First-principles data

rock-salt CaS, P(S) / r2SCAN with HSE06 band edges / no. of unpaired e⁻ (charge +3) 0.00 / no. of unpaired e⁻ (charge +1) 2 / no. of unpaired e⁻ (charge 0) 1 / no. of unpaired e⁻ (charge -1) 0.00
MoWSe2S2 [#187], Cr(W) / r2SCAN+rVV10 with HSE06 band edges / no. of unpaired e⁻ (charge 0) 0.00 / no. of unpaired e⁻ (charge -1) 1
thoreaulite (Ta2SnO6), Ta(Sn) / r2SCAN with HSE06 band edges (remark: further charges may be stable) / no. of unpaired e⁻ (charge +3) 0.00 / no. of unpaired e⁻ (charge +2) 1 / no. of unpaired e⁻ (charge +1) 2
CaF2 [Fm-3m], Sc on Ca's site / r2SCAN with HSE06 band edges / no. of unpaired e⁻ (charge +1) 0.00 / no. of unpaired e⁻ (charge 0) 1 / no. of unpaired e⁻ (charge -1) 2
SiSeS [#12], F(S) / r2SCAN+rVV10 with HSE06 band edges / no. of unpaired e⁻ (charge +1) 0.00 / no. of unpaired e⁻ (charge 0) 1 / no. of unpaired e⁻ (charge -1) 0.00
Bi2S6O21 [#2], Cu(i) / r2SCAN+rVV10 with HSE06 band edges (remark: further charges may be stable) / no. of unpaired e⁻ (charge +3) 0.00 / no. of unpaired e⁻ (charge +2) 1 / no. of unpaired e⁻ (charge +1) 0.00 / no. of unpaired e⁻ (charge -1) 0.00
YScO4 [#8], V(Y) / r2SCAN with HSE06 band edges / no. of unpaired e⁻ (charge +2) 3
Zr7Cu4S16 [#160], P(S), site 9b at 0.17 0.83 0.26 / r2SCAN with HSE06 band edges / no. of unpaired e⁻ (charge +1) 0.00 / no. of unpaired e⁻ (charge 0) 1 / no. of unpaired e⁻ (charge -1) 0.00
GaLiSi2O6 clinopyroxene [#15], Ga(Li) / r2SCAN with HSE06 band edges (remark: further charges may be stable; The perfect crystal gains by a distortion that a defect or a carrier set off in another calculation, so it is probably unstable at 0 K, and these numbers are for the undistorted form) / no. of unpaired e⁻ (charge +2) 0.00 / no. of unpaired e⁻ (charge +1) 1 / no. of unpaired e⁻ (charge 0) 0.00
Ti2Ba3O7 [#42], C(O), site 16e at 0.24 0.09 0.27 / r2SCAN with HSE06 band edges / no. of unpaired e⁻ (charge +4) 0.00 / no. of unpaired e⁻ (charge 0) 0.00 / no. of unpaired e⁻ (charge -1) 1 / no. of unpaired e⁻ (charge -2) 0.00
Bi2Ba4O [#107], Bi(O) / r2SCAN+rVV10 with HSE06 band edges (remark: further charges may be stable) / no. of unpaired e⁻ (charge +3) 0.00 / no. of unpaired e⁻ (charge +1) 0.00 / no. of unpaired e⁻ (charge 0) 1
Cd2ZnSe3 [Imm2], Se on Zn's site / r2SCAN+rVV10 with HSE06 band edges (remark: further charges may be stable) / no. of unpaired e⁻ (charge +2) 0.00 / no. of unpaired e⁻ (charge +1) 1 / no. of unpaired e⁻ (charge 0) 0.00 / no. of unpaired e⁻ (charge -2) 0.00
Ag3BO3 [#167], V(Ag) / r2SCAN with HSE06 band edges (remark: further charges may be stable) / no. of unpaired e⁻ (charge 0) 1 / no. of unpaired e⁻ (charge -1) 0.00
wolframite-type TaScO4, O(i) / r2SCAN with HSE06 band edges / no. of unpaired e⁻ (charge +3) 1 / no. of unpaired e⁻ (charge +2) 0.00 / no. of unpaired e⁻ (charge +1) 1 / no. of unpaired e⁻ (charge 0) 0.00 / no. of unpaired e⁻ (charge -2) 0.00
Cu3La3Sb4 [#220], V(La) / r2SCAN with HSE06 band edges / no. of unpaired e⁻ (charge 0) 1 / no. of unpaired e⁻ (charge -1) 0.00 / no. of unpaired e⁻ (charge -2) 1 / no. of unpaired e⁻ (charge -3) 0.00
InTm2Na3Se6 [#12], V(In) / r2SCAN+rVV10 with HSE06 band edges (remark: further charges may be stable) / no. of unpaired e⁻ (charge +3) 0.00 / no. of unpaired e⁻ (charge +2) 1 / no. of unpaired e⁻ (charge +1) 0.00 / no. of unpaired e⁻ (charge -2) 1 / no. of unpaired e⁻ (charge -3) 0.00
Sn2BeMgP4 [#82], Al(Sn), site 2b at 0 0 0.5 / r2SCAN with HSE06 band edges (remark: further charges may be stable) / no. of unpaired e⁻ (charge 0) 1 / no. of unpaired e⁻ (charge -1) 0.00
ScF3 [Pm-3m], interstitial F / r2SCAN with HSE06 band edges / no. of unpaired e⁻ (charge +1) 0.00 / no. of unpaired e⁻ (charge 0) 1 / no. of unpaired e⁻ (charge -1) 0.00
2H-WSe2, La(W) / r2SCAN+rVV10 with HSE06 band edges (remark: further charges may be stable) / no. of unpaired e⁻ (charge 0) 1 / no. of unpaired e⁻ (charge -1) 2 / no. of unpaired e⁻ (charge -2) 1
Ta3Bi7O18 [#1], F(O), site 1a at 0.32 0.47 0.93 / r2SCAN with HSE06 band edges / no. of unpaired e⁻ (charge +1) 0.00 / no. of unpaired e⁻ (charge 0) 1 / no. of unpaired e⁻ (charge -1) 0.00
MgZnSe2 [P-4m2], interstitial Se / r2SCAN+rVV10 with HSE06 band edges (remark: further charges may be stable) / no. of unpaired e⁻ (charge +2) 0.00 / no. of unpaired e⁻ (charge +1) 1 / no. of unpaired e⁻ (charge 0) 0.00 / no. of unpaired e⁻ (charge -2) 0.00
MoO3 [P63/m], W on Mo's site / r2SCAN with HSE06 band edges (remark: further charges may be stable) / no. of unpaired e⁻ (charge +3) 1 / no. of unpaired e⁻ (charge +1) 1 / no. of unpaired e⁻ (charge 0) 0.00
Ca5Al2P6 [Pbam], Si on P's site, site 4h at 0.01 0.41 0.5 / r2SCAN with HSE06 band edges / no. of unpaired e⁻ (charge +1) 0.00 / no. of unpaired e⁻ (charge 0) 1 / no. of unpaired e⁻ (charge -1) 0.00
Mg3TeO6 [R3], interstitial O / r2SCAN with HSE06 band edges / no. of unpaired e⁻ (charge +1) 1 / no. of unpaired e⁻ (charge 0) 0.00 / no. of unpaired e⁻ (charge -1) 1 / no. of unpaired e⁻ (charge -2) 0.00